- Mn2FePb (P4/mmm): DFT (PBEsol) bulk modulus B_0 103 GPa
- cubic Ge4PdPt3Ti4 (P-43m): BEEF-vdW bulk modulus B_0 137 GPa
- hexagonal Ag5In (P-62m): HSE06 hybrid DFT bulk modulus B_0 85 GPa
- rhombohedral Al3Ga2P3Sb2 (R3m): SevenNet-l3i5 (machine-learned potential) bulk modulus B_0 63 GPa